DFT results

Within LDA+U, YScCu2O4 [No. 164] is found to have an electron effective mass m* of 1.16 mₑ.
TiVMo2O6 [No. 146] was studied in DFT-LDA (remark: doubtful), where its density of states within about 0.2 eV of the Fermi energy equals 0.589 states/eV per atom, its spin polarization near E_F equals -32.24 % and its largest on-site spin moment equals 1.007 μB.
La2Au6Zn [P-3m1] was studied in r2SCAN+rVV10+SOC, where its ΔE_f equals -0.65 eV atom⁻¹.
TaPtS4 [No. 10] (at p = 1 GPa) was studied in HSE06+D3(BJ), where its calculated band gap equals 0.00 eV.
GdGaO3 (gadolinium orthogallate) [No. 221] (in the LaGaO3 lattice) was studied in DFT (PBEsol), where its magnetization M equals 1.40 μB per atom.
HgZn5S5Se [No. 156] (-2.4% uniaxial deformation along [0001]) was studied in r2SCAN meta-GGA, where its atomic volume equals 20.9 A^3/atom.
TiPt2Al [No. 225] was studied in DFT-LDA, where its density of states within about 0.2 eV of the Fermi energy equals 0.847 states/eV per atom and its average electron speed at the Fermi level equals 3.810 10⁵ m/s.
BaCoO2 [Cmme] was studied in DFT (PBEsol), where its ΔE_f equals -1.70 eV atom⁻¹.